Computed values

RbPtWO₆ [Imma, No. 74] / r2SCAN / Bader volume averaged over Rb sites 28.6 Å3 / Bader volume averaged over Pt sites 11.6 Å3 / Bader volume averaged over W sites 8.6 Å3 / Bader volume averaged over O sites 13.9 Å3